{"formula": "α-cristobalite SiO2(101) with 4.9 single silanols per nm²", "case": "band of the Si-O stretch of OH bonded to Si (mixed with the bend of OH bonded to Si; motion of the slab's own bonds; 5 modes per cell) at the reacting site before the step O-H* + Si(nPr)Cl3 → O-SiCl3* + C3H8, 1.6 nm² cell", "xc": "rev-vdW-DF2", "remark": "such values missed their lab check in r2SCAN+rVV10", "harmonic band position averaged over modes with intensities as weights [cm⁻¹]": 894}
{"formula": "non-crystalline Ga-Zn oxide of metal composition Ga:Zn = 5:1", "case": "Ga atom (bonded to 4 O; 3.95 Å from the defect) at interstitial H (charge +1; as a hydroxyl; nearest metals Ga at 2.3 Å, Ga at 2.4 Å, Ga at 2.5 Å, Ga at 2.6 Å and Ga at 3.4 Å)", "xc": "DFT-r2SCAN", "remark": "such values missed their lab check; a learned potential made the glass; includes a lasting rearrangement of the glass", "C_Q (e²qQ/h) of ⁷¹Ga [MHz]": -8.7, "electric field gradient asymmetry parameter": 0.77}
{"formula": "A-La2O3", "case": "Ni_{La} center, net magnetization 2 μB (q = -1), 1 μB (q = -2), metastable geometry for q = -1", "xc": "HSE06 + one-dimensional multiphonon theory", "remark": "it has rearranged away from the named sites; such values missed their lab check badly, and real capture can be far faster", "electron-capture cross section of the -1 charge state at 300 K, direct multiphonon process [cm²]": 1.9e-18, "electron-capture cross section of the -1 charge state at 150 K, direct multiphonon process [cm²]": 2.2e-19, "electron-capture cross section of the -1 charge state at 450 K, direct multiphonon process [cm²]": 6.5e-18, "C_n (300 K, direct multiphonon capture, defect charge q = -1 before capture) [cm³/s]": 2.2e-11, "activation energy of the electron capture cross-section near 300 K, charge state -1 [eV]": 0.08}
{"formula": "monoclinic ZrO2", "case": "N_{O}–N_{O} complex, charge -1, spin 1/2, on the O site with 4 Zr at a mean 2.21 Å and the O site with 4 Zr at a mean 2.21 Å, about Ci symmetry, nucleus: Zr with 6 O at 2.07 to 2.27 Å and 1 N at 2.27 Å, 2.27 Å from the atom with the most spin, mean of 2 alike", "xc": "DD-PBE0 on HSE06 geometries", "remark": "this charge is never the stable one", "quadrupolar coupling constant of ⁹¹Zr [MHz]": -20.2, "site spin magnetisation (Voronoi-cell integration) [electrons]": 0.009}
{"formula": "ferroelectric orthorhombic HfO2", "case": "Si_{Hf} center, net magnetization 0 μB (q = 0), 1 μB (q = -1), metastable geometry for q = 0", "xc": "DFT-HSE06", "remark": "such energies were too low in their lab check", "vertical optical ionization energy, electron to the conduction band, initial charge state -1 [eV]": 3.27, "vertical luminescence energy for valence-band hole capture, initial defect charge -1 [eV]": 2.81}
{"formula": "chlorine-passivated (2×1) reconstruction of the germanium (001) surface, outside the reaction site", "case": "reaction Si3H8(g) → SiH(SiH3)2* + H* (dissociative adsorption) at the two atoms of one dimer (bare Ge and bare Ge), cell cross-section 2.56 nm² parallel to the surface", "xc": "r2SCAN+rVV10", "Si–Ge distance for the bond formed in the reaction, in the product [Å]": 2.40, "H–Ge distance for the bond formed in the reaction, in the product [Å]": 1.53}
{"formula": "TaN", "sg": "P-62m", "case": "Ni_{N} center, Δμ_i ≤ 0 and vacancy E_f ≥ 0 as the only bounds on the rich limits, no limits from other compounds", "xc": "DFT-r2SCAN", "remark": "not checked against measurements; may not be converged with the cell's size", "dissolution energy of Ni from bulk Ni (Ta-rich) [eV]": 3.80, "dissolution energy of Ni from bulk Ni (N-rich) [eV]": 6.50}
{"formula": "Ni3Si", "sg": "Pm-3m", "case": "diffusion of interstitial Sn", "xc": "DFT-r2SCAN", "Bader charge of Sn in the lowest-energy configuration [e]": 0.68, "μ(Sn) in the lowest-energy state [Bohr magnetons]": 0, "defect relaxation volume in the ground state [Å^3]": 29.3, "shortest Sn–Ni interatomic distance in the most stable configuration [Å]": 2.53, "shortest Sn–Si interatomic distance in the most stable configuration [Å]": 2.73}
{"formula": "sphalerite-structure GaN:(Li,Zr) with 8.33 at.% Li and 16.7 at.% Zr relative to all cations", "case": "0 GPa, Ga36Zr8Li4N48 quasirandom supercell, single configuration", "xc": "r2SCAN+rVV10", "remark": "not checked against measurements", "ΔE relative to wurtzite [meV per formula unit]": 79.8}
{"formula": "wurtzite Ga0.67Sc0.33N(0001) capacitor with Ti-terminated TiB2(0001) electrodes under short-circuit boundary conditions", "case": "8 cation planes thick, ordered alloy with zigzag chains of the rarer cation, AlB2-type TiB2 strained to fit the film, single domain", "xc": "r2SCAN+rVV10", "remark": "not checked against measurements; the electrode is strained by up to 5.3%; an interface reacted", "polarisation perpendicular to the film for its central atomic structure at E = 0, relative to the h-BN-like layered phase [μC/cm²]": 118.1, "out-of-plane strain at the film center relative to bulk with the same in-plane lattice parameters [%]": 0.5}
{"formula": "PtSSe-over-PtS2 heterostructure (S-Pt-Se upward) with a top-layer displacement of 5/6 along the long cell diagonal relative to AbC CaB stacking", "case": "AbC AbC at 1/3, sites lettered bottom first, anions capitalized, common strained lattice", "xc": "r2SCAN+rVV10", "remark": "not checked against measurements", "total energy relative to the AbC AbC-stacked bilayer [meV per unit cell]": 83.00, "interlayer separation measured between the facing planes of atoms [Å]": 3.396, "potential step (top vacuum minus bottom vacuum) [mV]": 715.7}
{"formula": "amorphous In-Ga oxide (In:Ga = 2:1)", "case": "O atom (bonded to 2 In and 1 Ga; 2.71 Å from the defect) at an O vacancy holding one H (charge -1; as H on metal; the missing O was bonded to 4 In; nearest metals In at 2.1 Å, In at 2.2 Å, In at 2.3 Å, In at 2.4 Å and Ga at 2.7 Å)", "xc": "DFT-r2SCAN", "remark": "not checked against measurements; a learned potential made the glass; it may ionize in a larger cell; metals trap two of the electrons, and in HSE06 such forms are almost never as stable as charge +1; without the cell's charged background, about 0.2 eV higher per unit of positive charge; with the core hole its sign may differ", "O 1s binding energy shift without final-state effects, relative to the O average in the defect-free film [eV]": -0.21, "change in the atom's initial-state O 1s binding energy on introducing the defect [eV]": 0.10}
{"formula": "In-O bond-breaking step in wet etching of In2O3 (modeled by the In(OH)F(H2O)-OIn(OH)2(H2O) cluster) by liquid water", "case": "3 extra explicit H2O, pure water, hydrolysis reaction", "xc": "ωB97M-V/C-PCM//B3LYP-D4", "remark": "this method missed its lab check; the change with temperature is unreliable; the metal has fewer neighbors than in many solids, so may react far more easily than its film; the metal may hold too few waters; ωB97M-V's barriers on metals are below measured ones; forms with a further bridge, which can be much lower, were left out", "log10 k (Eyring, per bond, k in s⁻¹, 80 °C, pure water)": 6.9, "log10 k (Eyring, per bond, k in s⁻¹, 160 °C, pure water)": 7.9}
{"formula": "the reactant complex of the gas-phase ligand exchange WH2Cp2 + BCl3 → WHCp2Cl + BHCl2", "case": "singlet", "xc": "r2SCAN-D4//ωB97X-D3(BJ)", "remark": "not checked against measurements", "H_rel (298 K, separated reactants as zero) [kJ mol⁻¹]": -36.8}
{"formula": "H grain-boundary diffusion in fcc Cu along the Σ5 (310)[001] symmetric tilt boundary", "xc": "DFT-PBEsol", "remark": "the same calculation in r2SCAN missed its lab check", "E_segr vs the solute in its ground-state site in bulk Cu (<0 = bound) [eV]": -0.22}
{"formula": "Co2Si", "sg": "Pnma", "case": "randomly placed interstitial O atoms, 3.1 for every 100 sites of the host lattice, starting from ferromagnetic order", "xc": "r2SCAN on PBEsol geometries", "remark": "any ferromagnetism of this host is weak, and may not be real; this functional tends to overestimate metals' moments", "DOS at E_F [states/(eV atom)]": 0.50}
{"formula": "non-crystalline In-Zn oxide of metal composition In:Zn = 1:2", "case": "O atom (neighbours Zn at 1.96 Å (which has 4 O), Zn at 1.98 Å (4 O), In at 2.14 Å (5 O), In at 2.46 Å (5 O); 3.73 Å from the defect) at an O vacancy (charge +2; the missing O was bonded to 5 Zn; nearest metals Zn at 2.0 Å, Zn at 2.1 Å, Zn at 2.1 Å, Zn at 2.5 Å and Zn at 2.5 Å), broadening of 1 eV, energy axis shifted so the ZnO peak matches experiment", "xc": "LAK with a full core hole on r2SCAN geometries", "remark": "not checked against measurements; a learned potential made the glass; includes a lasting rearrangement of the glass", "maximum cross-section σ_max of the 1st of 2 O K-edge absorption peaks [Mb]": 0.80, "X-ray absorption cross-section σ at the 2nd of 2 O K-edge peaks [Mb]": 0.87}
{"formula": "α-Ga2O3 (R-3c) with Nb at 3.12% of the Ga positions and a dopant density of 1.3 × 10²¹ /cm³", "case": "periodic neutral impurities, r2SCAN lattice of the undoped host, spin-orbit coupling neglected", "xc": "HSE06 on r2SCAN geometries", "remark": "not checked against measurements", "calculated majority-channel Nb d gap-level centroid, E − E_VBM [eV]": 4.21, "calculated onset of the majority-spin Nb d-derived gap states above the VBM [eV]": 4.20, "calculated top of the spin-majority Nb d states within the gap relative to the valence band maximum [eV]": 4.22, "filling of the majority-spin niobium d level in the gap [%]": 100, "fraction on Nb of the majority-spin Nb d level in the gap [%]": 80}
{"formula": "single O atom inserted into amorphous Ti42C17N41", "case": "zero-point energy omitted, average of the model structures", "xc": "RPBE on rescaled r2SCAN geometries", "remark": "not checked against measurements; a most stable site has a host atom moved to another place, and a lower one may have been missed; an unconverged hop may be higher; a cell of the glass isn't fully settled; the settled glass's own saddles weren't calculated, which makes the barrier unsure; for H in metallic glasses such barriers are mostly above the measured ones; a learned potential made the glass", "diffusion activation energy [eV]": 3.07}
{"formula": "hafnon (HfSiO4)", "case": "H_{i}–P_{Si} complex, charge -1, spin 1/2, about C1 symmetry, nucleus: P with 1 H at 1.40 Å and 4 O at 1.69 to 1.78 Å, part of the defect and with the most spin", "xc": "r2SCAN on HSE06 geometries", "remark": "this charge is never the stable one; the isotropic part lacks core polarization", "isotropic ³¹P hyperfine coupling constant [MHz]": 2311, "b(³¹P) (A∥ = a + 2b) [MHz]": 136}
{"formula": "gaseous Mn(EtCp)(OH)", "case": "name: (ethylcyclopentadienyl)(hydroxo)manganese", "xc": "ωB97X-D3(BJ)", "zero point energy (ZPE) [eV]": 4.150}
{"formula": "gas-phase dissociative ionization e⁻ + SnH3(NEt2) → SnH2(NEt2) + H⁺ + 2 e⁻", "xc": "CCSD(T)//ωB97X-D3(BJ)", "remark": "not checked against measurements", "0 K thermochemical limit for the reaction [eV]": 16.64}
{"formula": "Ni(N,N'-diisopropylacetamidinate)2* → Ni(CH3CH(CH3)NC(CH3)NC(CH3)CH3)(N,N'-diisopropylacetamidinate)* + H* on Al/Ni-terminated NiAl(110) precovered with 4.9 C2H5 per nm²", "case": "1.64 nm² cell, iPr-amd: N,N'-diisopropylacetamidinate", "xc": "r2SCAN+rVV10//rev-vdW-DF2", "remark": "the same calculation in rev-vdW-DF2 missed its lab check on clean surfaces' barriers; the barrier may be too high, as the path starts above the reactants' lowest state; the clean surface was searched harder than the layer; it binds differently on the clean surface", "transition-state destabilisation relative to the clean surface, both energies referenced to the gas (positive = less stable) [eV]": 1.72}
{"formula": "N on O's site in amorphous Ga-Zn oxide (Ga:Zn = 2:1)", "case": "at an O site originally bonded to Ga at 1.94 Å, Zn at 1.97 Å, Zn at 1.98 Å, Ga at 2.13 Å", "xc": "DFT-HSE06", "remark": "a learned potential made the glass; not checked against measurements, and a related check on crystals missed; one site in one model; includes a lasting rearrangement of the glass", "ε(+/−) − E_v [eV]": 1.41}